We ran r2SCAN meta-GGA on a dilute Ta dopant in B2 RuTi [Pm3̄m, #221] and found that its dissolution energy of tantalum is -1.05 eV, its enthalpy of solution of Ta at saturation is -0.10 eV, its volume change per Ta solute atom is 2.9 Å3 and its binding energy Eb of the Ta–vacancy pair is 0.24 eV.